{"compound": "the reactant complex of the gas-phase ligand exchange RhCl3 + SiH3N(CH3)2 → Rh(N(CH3)2)Cl2 + SiH3Cl", "system": "singlet", "method": "r²SCAN-D4//ωB97X-D3(BJ)", "remark": "not checked against measurements; a ground state's spin is unsure", "enthalpy at 298 K relative to the separated reactants [kJ/mol]": -183.9}
{"compound": "reactant complex of the gas-phase ligand exchange CuI + Al(N(CH3)2)3 → Cu(N(CH3)2) + Al(N(CH3)2)2I", "system": "singlet", "method": "ωB97M-V//ωB97X-D3(BJ)", "remark": "not checked against measurements", "enthalpy at 298 K relative to the separated reactants [kJ/mol]": -149.5}